DFT results

When AgCrTeO$_{6}$ in #9 is calculated with r2SCAN meta-GGA, the highest phonon frequency is 697 cm-1, the highest longitudinal phonon frequency at gamma is 697 cm-1, the mean phonon frequency is 379 cm-1, the Debye temperature of the mean phonon frequency is 727 K, the widest phonon gap is 30 cm-1 and the zero point energy is 70.5 meV/atom.